Calculated properties

compound; system; functional; remark; activation energy from the adsorbed state [eV]; TS energy relative to isolated reactants [eV]; E(TS) − E(adsorbed products) [eV]
α-cristobalite SiO2(101) at a hydroxyl coverage of 4.9 nm⁻² (one OH per silanol Si); reaction O-H* + La(iPrCp)3 → O-La(iPrCp)2* + iPrCpH (first ligand exchange), 1.63 nm² surface cell; RPBE//r2SCAN+rVV10; "r2SCAN+rVV10 missed its lab check on barriers; crowded by its periodic images"; 0.76; 1.21; 0.79